First-principles data

According to r²SCAN+rVV10, HfCl4 adsorbed on H-capped silicon (100)-(2×1) surface, one H on each atom of the dimers (surface cell area 1.18 nm²) has a shortest distance from the molecule's Hf to the surface's H of 2.32 Å.